Crystal  Symmetry  Method  Computed band gap E_g [eV]
Ba4NI4F  Pban  HSE06  2.50